Simulation summary

CdGeN2 (P4_12_12, #92), carriers: holes by HSE06 => smallest HSE06-calculated vertical energy distance from the hole band to the next band near the VB edge 0.17 eV
Zn8Se7S (F-43m), carriers: both by HSE06 => smallest HSE06-calculated vertical energy distance from the hole band to the next band near the VB edge 0.00 eV